Simulation summary

compound & system & functional & remark & oxygen K-edge photoabsorption cross section at peak 1 of 3 [Mb] & peak absorption cross section at the oxygen K edge (2nd peak out of 3) [Mb] & absolute height of the 3rd of 3 oxygen K-edge absorption peaks [Mb] \\
\hline
amorphous InGaZnO4 of low density (5.53 g/cm³) & O atom (neighbours Ga at 1.91 Å (which has 5 O), Zn at 1.92 Å (4 O), In at 2.13 Å (5 O)), defect-free, quenched sample 2, 1 eV broadening, energy scale calibrated to ZnO's measured peak & r2SCAN with half a core hole & not checked against measurements; a learned potential made the glass & 1.01 & 0.82 & 0.70 \\